First-principles data

At the r²SCAN+D3(BJ) level, Sr2Cu (space group I4/mmm) shows a ΔH_f of 0.08 eV/atom.
At the PBEsol level, the (100) facet of Ga4P3Sb (space group I-42m) (d_slab = 14.0 Å) shows an ionization energy of 4.67 eV.
According to MACE-MPA-0 (machine-learned potential), Ti2ZrMoSe7Te (space group Pm) (remark: doubtful: it includes the strain energy of another functional's geometry) has a ΔH_f of -0.92 eV/atom.
At the optB88-vdW level, a K-for-Ba substitution (14-fold site) in Ba4SrInAl5 (space group P-6m2) (1 in every 12 substituted) shows a DOS within ~0.4 eV of E_F of 0.647 states/eV per atom.
According to PBEsol+DMFT, a neutral Co vacancy defect (site 1 of 2) in IrCo6Pt (space group P-6m2) (supercell of 24 atoms) has a highest long-lived on-site d-electron moment in the paramagnetic (PM) phase of 0.982 Bohr magnetons and a largest unscreened (instantaneous) d-shell local moment of 1.705 Bohr magnetons.
At the mBEEF level, the (100) facet of MgCd4S5 (space group I-4m2) (d_slab = 4.1 Å) shows an E_vac − E_CBM of 3.71 eV.
According to r2SCAN, the (110) facet of MgHfIr2 (space group P4/mmm) (d_slab = 9.1 Å) has a workfunction of 4.56 eV.
According to r2SCAN, the (10-11) facet of epsilon-Fe3Ge (d_slab = 15.1 Å) (remark: doubtful) has a specific surface energy of 1.91 J/m^2.
At the PBEsol+DMFT level, MnCl2Br2 (space group P-1) shows a highest long-lived on-site d-electron moment in the paramagnetic (PM) phase of 3.242 Bohr magnetons and a largest unscreened (instantaneous) d-shell local moment of 3.452 Bohr magnetons.
At the HISS level, the (010) facet of Ti4CoAl3 (space group Cm) (d_slab = 6.0 Å) shows a theoretical VBM–CBM gap of 0.00 eV.
According to mBEEF, the (110) facet of Cu2O3 (space group Fdd2) (d_slab = 14.9 Å) (remark: doubtful: it includes the strain energy of another functional's geometry) has a specific surface energy of 1.29 J/m^2.
According to HSE06, Mg5Zn3O8 (space group R-3m) has a theoretical maximum bandgap in the neighbourhood of the Fermi energy of 3.839 eV and a theoretical E_LUMO − E_HOMO of 3.839 eV.
At the HSE06 level, a W-for-La substitution in MgLa2GeO6 (space group R-3) (1 in every 6 substituted) (remark: doubtful: it includes the strain energy of another functional's geometry) shows a ΔE_sub of 8.43 eV.
At the r2SCAN level, La4Ni3Pb4 (space group R3) shows a length of lattice vector a of 9.852 angstrom and a lattice constant c of 10.41 angstrom.
At the PBEsol+D3 level, RbCaCl3 (space group R3c) shows a theoretical maximum bandgap in the neighbourhood of the Fermi energy of 5.204 eV and a theoretical E_LUMO − E_HOMO of 5.204 eV.
According to r²SCAN+rVV10, a Pb-for-Ga substitution in InMn2GaO6 (space group R3) (1 in every 4 substituted) (remark: doubtful: the cell isn't fully relaxed) has a M_tot per cell of 31 Bohr magnetons and a highest spin moment of any atom of 3.774 Bohr magnetons.